{"compound": "CaAuAs", "space_group": "P63/mmc", "method": "time-dependent r2SCAN", "main peak position of the TDDFT energy-loss function [eV]": 15.7}
{"compound": "Cu2InY2", "space_group": "P4/mbm, No. 127", "system": "(001)-oriented surface", "method": "r²SCAN", "surface energy γ [J m⁻²]": 1.35}
{"compound": "Ti2AsTe2", "space_group": "R-3m", "method": "the bands' velocities (r2SCAN, with PBEsol's spin-orbit correction)", "r2SCAN plasma energy including any spin-orbit correction [eV]": 2.96}
{"compound": "Cs3LuI6", "space_group": "C2", "system": "(13-3) surface", "method": "r2SCAN+rVV10", "remark": "perhaps lowered by a distortion", "surface energy γ [J m⁻²]": 0.17}
{"compound": "Cu7Mn11O24", "space_group": "P1, No. 1", "method": "r2SCAN+U", "shear modulus G [GPa]": 58, "Young's modulus [GPa]": 157}
{"compound": "TiPd2Al3", "space_group": "P4/mmm", "method": "r2SCAN, intrinsic part, bands filled at 300 K", "unconventional spin Hall conductivity (r²SCAN, spin polarisation along the spin flow) [ħ/e S/cm]": 23, "spin Hall conductivity σSH from the r2SCAN meta-GGA [ħ/e S/cm]": 49}
{"compound": "CuGd3O6", "space_group": "Ia-3, No. 206", "method": "r2SCAN+U", "shear modulus G [GPa]": 42, "Young's modulus [GPa]": 113}
{"compound": "Al(IO3)3", "space_group": "P63", "method": "HSE06", "phonon thermal conductivity along a at room temperature from the BTE with HSE06 force constants [W/m-K]": 1.77, "b-axis lattice thermal conductivity at room temperature (HSE06, phonon BTE) [W/m-K]": 1.77, "BTE-predicted c-direction phonon thermal conductivity κph at room temperature in HSE06 [W/m-K]": 1.90, "phonon MFP at 50% of cumulative κL at room temperature from the HSE06 Boltzmann transport equation [nm]": 22.0, "average lattice thermal conductivity without isotope scattering at room temperature from the Boltzmann transport equation using HSE06 [W/m-K]": 1.82, "τ_4ph⁻¹/τ_tot⁻¹ for heat-carrying phonons at room temperature (HSE06, Boltzmann equation) [%]": 9.8}